Calculated properties

[r²SCAN + transition-state theory] interstitial H in amorphous Ga-Zn-O with an Ga/Zn atomic ratio of 1/2, 156-atom sample no. 5 (remark: a learned potential made the glass; not checked against measurements): DH/DD at 100 °C = 1.7, DH/DD at 200 °C = 1.6, DH/DD at 300 °C = 1.6, DH/DD at 400 °C = 1.5